Simulation summary

1. BiCu3Ni4O12 (Im-3): r²SCAN spin wave stiffness 366 meV Å², exchange stiffness 3.1 pJ/m
2. ZnRhTeO6 (P-31c): r²SCAN spin wave stiffness 343 meV Å², exchange stiffness 1.4 pJ/m
3. Mo2FeNi3 (P6_3/mmc): r²SCAN spin wave stiffness 544 meV Å², exchange stiffness 17 pJ/m
4. KLi4Ag3Cl12 (Im-3): r²SCAN spin wave stiffness 62 meV Å², exchange stiffness 0.12 pJ/m
5. FrIrCl6 (R-3m): r²SCAN spin wave stiffness 341 meV Å², exchange stiffness 1.2 pJ/m
6. Cs2Mg3ScF12 (R-3m): r²SCAN spin wave stiffness 238 meV Å², exchange stiffness 0.33 pJ/m
7. VCr3Mn4 (Pmmm): r²SCAN (remark: may be wrong, to judge by measurements) spin wave stiffness 6400 meV Å², exchange stiffness 62 pJ/m
8. CrV2O6 (P4_2/mnm): r²SCAN spin wave stiffness 313 meV Å², exchange stiffness 5.7 pJ/m
9. Ba2SrSbO6 (Fm-3m): r²SCAN spin wave stiffness 628 meV Å², exchange stiffness 1.5 pJ/m
10. Co2SbTe (P-6m2): r²SCAN spin wave stiffness 770 meV Å², exchange stiffness 11 pJ/m
11. TaCoNi4 (P6/mmm): r²SCAN spin wave stiffness 305 meV Å², exchange stiffness 2.2 pJ/m
12. Ba2PtGaO6 (R-3m): r²SCAN spin wave stiffness 487 meV Å², exchange stiffness 1.4 pJ/m
13. Ba2SrBiO6 (R-3): r²SCAN spin wave stiffness 673 meV Å², exchange stiffness 1.6 pJ/m
14. Nb6VPt (Pm-3): r²SCAN spin wave stiffness 463 meV Å², exchange stiffness 2.1 pJ/m
15. Ba3LaHf2O9 (P-3m1): r²SCAN spin wave stiffness 1180 meV Å², exchange stiffness 1.9 pJ/m
16. Sc3Zn (Imma): r²SCAN spin wave stiffness 318 meV Å², exchange stiffness 1.1 pJ/m
17. Ag2Zn2F7 (Fd-3m): r²SCAN spin wave stiffness 429 meV Å², exchange stiffness 1.2 pJ/m
18. Cr3Fe2Si2 (R3m): r²SCAN spin wave stiffness 1500 meV Å², exchange stiffness 18 pJ/m
19. Ag4MnCl6F (F-43m): r²SCAN spin wave stiffness 328 meV Å², exchange stiffness 1.7 pJ/m
20. BaLaIrO6 (P312): r²SCAN spin wave stiffness 215 meV Å², exchange stiffness 1.1 pJ/m
21. L12 TiCo3 (Pm-3m): r²SCAN spin wave stiffness 1150 meV Å², exchange stiffness 28 pJ/m
22. Ba3BiRh2O9 (P-3m1): r²SCAN spin wave stiffness 307 meV Å², exchange stiffness 1.7 pJ/m
23. Sr2CaSbO6 (C2/m): r²SCAN spin wave stiffness 634 meV Å², exchange stiffness 1.8 pJ/m
24. CuV2Se2S2 (F-43m): r²SCAN spin wave stiffness 489 meV Å², exchange stiffness 4.7 pJ/m
25. Fr2KCu2Cl6 (C2/m): r²SCAN spin wave stiffness 82 meV Å², exchange stiffness 0.10 pJ/m
26. Co3Al4 (R-3m): r²SCAN spin wave stiffness 520 meV Å², exchange stiffness 7.3 pJ/m
27. K2AgPdF6 (Fm-3m): r²SCAN spin wave stiffness 1750 meV Å², exchange stiffness 4.4 pJ/m
28. LuNi2O4 (Fd-3m): r²SCAN spin wave stiffness 314 meV Å², exchange stiffness 4.7 pJ/m
29. CaCrNiP2 (I-4m2): r²SCAN spin wave stiffness 728 meV Å², exchange stiffness 7.0 pJ/m
30. Pd (Fm-3m): r²SCAN spin wave stiffness 983 meV Å², exchange stiffness 11 pJ/m
31. KReBr6 (C2/c): r²SCAN spin wave stiffness 308 meV Å², exchange stiffness 1.0 pJ/m
32. Sr4MgFe3O12 (Im-3m): r²SCAN spin wave stiffness 366 meV Å², exchange stiffness 6.7 pJ/m